Within HISS, a silicon dangling bond with three carbon back bonds near the interface between SiO₂ and the polar surfaces of 4H-SiC (0.8 Å into the 4H-SiC from interface 1, the Si face, (0001), of 4H-SiC against SiO2, total charge 0, reaction: Si-Cl + H2O → Si-OH + HCl) (remark: one path at one site in one model; an end point may not be fully relaxed; not checked against measurements) is found to have an activation energy of the forward reaction of 1.74 eV, a reverse activation energy of 2.05 eV and a ΔE_rxn of -0.30 eV.
Within RPBE//r²SCAN+rVV10, the reaction H* + H* → H2(g) (recombinative desorption) with one atom from each of two neighbouring top atoms that aren't dimerised (GeH-H and GeH-H) on H/Si(001)-(2×1) (in-plane supercell area 2.36 nm²) (remark: r2SCAN+rVV10 missed its lab check on barriers; a lower path may exist) is found to have a forward reaction barrier, Ea,fwd of 1.96 eV and an Eb,rev referenced to the adsorbed products of 2.34 eV.
Within ωB97M-V without VV10//ωB97X-D3(BJ), gaseous SnH2(SiH3) (name: dihydrido(silyl)tin) is found to have a dipole moment μ of 0.35 D.
the gas-phase ligand exchange CuI + SiH3N(CH3)2 → Cu(N(CH3)2) + SiH3I was studied in ωB97X-D3(BJ), where its distance between the newly bonded Cu and N atoms in the first product equals 1.83 Å, its Mayer bond order (MBO) of the newly formed Cu–N bond in the first product equals 0.94, its partial atomic charge (Hirshfeld) on Cu in product 1 equals 0.36 e, its r_Si–I (new bond in product 2) equals 2.42 Å, its Mayer bond order (MBO) of the newly formed Si–I bond in the second product equals 1.14 and its q(Si) (Hirshfeld, second product) equals 0.28 e.
Within B2GP-PLYP-D3(BJ)//ωB97X-D3(BJ), the process AuF₃(g) + e⁻ → AuF₂(g) + F⁺(g) + 2e⁻ (remark: not checked against measurements; an electronic state is unsure) is found to have a thermochemical onset at 0 K of 19.12 eV.
Within scalar-relativistic r²SCAN, an isolated neutral F–Ti atom pair (lowest of the calculated electronic states) is found to have a ΔE from the lowest to the next-lowest electronic configuration found at R = 0.2 Å of 0.88 eV, a ΔE from the lowest to the next-lowest electronic configuration found at R = 0.6 Å of 0.78 eV, a ΔE from the lowest to the next-lowest electronic configuration found at R = 0.7 Å of 0.67 eV, a ΔE from the lowest to the next-lowest electronic configuration found at R = 0.8 Å of 0.75 eV, a ΔE from the lowest to the next-lowest electronic configuration found at R = 0.9 Å of 0.72 eV and a ΔE from the lowest to the next-lowest electronic configuration found at R = 1 Å of 0.24 eV.
the reaction Si2* → 2 Si* on Ru/Si-terminated CsCl-type RuSi(110) was studied in rev-vdW-DF2 (remark: not checked against measurements), where its ΔE_rxn (species adsorbed separately) equals 0.32 eV.
Within ωB97X-D3(BJ), gaseous HfCl3(NEt2)⁻ (doublet, anion of: trichloro(diethylamido)hafnium) is found to have a zero-point energy correction of 3.842 eV.